{"formula": "trigonal CaZrO3 (11-20)", "sg": "P3m1, trigonal", "case": "t_film = 3.5 Å", "xc": "DFT-LDA", "electron affinity [eV]": 2.16}